First-principles data

Compound	Space group	System	Functional	Remark	Result
alpha-quartz silicon(IV) oxide	-	zirconium incorporated on the silicon sublattice neighboring an oxygen monovacancy (Zr_{Si}–V_{O}), in its lowest form at each charge	HSE	the supercell may bias an open shell's anisotropy; not checked against measurements	slope of the formation energy with tensile biaxial strain in the (001) plane (charge -1, Fermi level at the valence band top) -74 meV/%; slope of the formation energy with tensile strain under uniaxial stress along [100] (charge -1, Fermi level at the valence band top, minimum over orientations) -61 meV/%; slope of the formation energy with tensile strain under uniaxial stress along [100] (charge -1, Fermi level at the valence band top, maximum over orientations) -13 meV/%
monoclinic HfO2	P21/c	Y on Hf's site next to interstitial Cu, charge +1, spin 1/2, about C1 symmetry, nucleus: Cu with 4 O at 1.90 to 1.92 Å and 2 Hf at 2.55 Å, part of the defect and with the most spin	HSE	transition-metal guests' couplings missed their lab check; much of the isotropic part may be the PAW potential's error; the orbital term is left out, and may be large	isotropic ⁶³Cu hyperfine coupling a -377 MHz